- alpha-Al2O3 [R-3c], Mo on Al's site, charge +1, spin 1, about C1 symmetry, nucleus: Al with 6 O at 1.85 to 1.97 Å, 3.29 Å from the atom with the most spin: HSE06 (remark: the isotropic part lacks core polarization) principal ²⁷Al hyperfine value (smallest in size) 6.65 MHz, principal ²⁷Al hyperfine value (middle in size) 6.86 MHz, principal ²⁷Al hyperfine value (largest in size) 9.38 MHz
- 2H-AlN, zirconium substituting for aluminum next to magnesium substituting for aluminum, charge -1, spin 1/2, about Cs symmetry, nucleus: Al with 4 N at 1.84 to 1.90 Å, 3.25 Å from the atom with the most spin, mean of 2 alike: HSE06 (remark: the isotropic part lacks core polarization) principal ²⁷Al hyperfine value (smallest in size) 12.8 MHz, principal ²⁷Al hyperfine value (middle in size) 13.6 MHz, principal ²⁷Al hyperfine value (largest in size) 16.8 MHz
- monoclinic ZrO₂ [P2₁/c], nitrogen substituting for oxygen next to aluminum substituting for zirconium, charge +3, spin 1/2, on the O site with 3 Zr at a mean 2.09 Å, about C1 symmetry, nucleus: Al with 4 O at 1.81 to 1.89 Å and 1 N at 1.92 Å, part of the defect, 1.92 Å from the atom with the most spin: HSE06 (remark: the isotropic part lacks core polarization) principal ²⁷Al hyperfine value (smallest in size) 13.6 MHz, principal ²⁷Al hyperfine value (middle in size) 14.3 MHz, principal ²⁷Al hyperfine value (largest in size) 25.9 MHz
- wurtzite GaN, fluorine substituting for nitrogen next to aluminum substituting for gallium, charge +1, spin 1/2, about Cs symmetry, nucleus: Al with 1 F at 1.81 Å and 3 N at 1.85 to 1.86 Å, part of the defect, 3.56 Å from the atom with the most spin: HSE06 (remark: this charge is never the stable one; the isotropic part lacks core polarization) principal ²⁷Al hyperfine value (smallest in size) 0.06 MHz, principal ²⁷Al hyperfine value (middle in size) -0.16 MHz, principal ²⁷Al hyperfine value (largest in size) 4.35 MHz